formula, system, method, remark, desorption energy of the etching product [eV]
ScF3(100) at its fivefold site, "reaction Sc(NMe3)2* + 3 F* → Sc vacancy + ScF3(NMe3)2(g) at a top Sc atom (originally bonded to 5 F), 1.62 nm² cell", RPBE//r²SCAN+rVV10, not checked against measurements; a state may be metastable; includes a rearrangement of the surface; the vacancy's form may be peculiar to r2SCAN+rVV10, 1.12
α-AlF₃(011̄2) at the hexacoordinated surface site, "reaction Al(NH2)3* → Al vacancy + Al(NH2)3(g) at a top Al atom (originally bonded to 6 F), 1.92 nm² supercell", rev-vdW-DF2//r²SCAN+rVV10, not checked against measurements, 6.07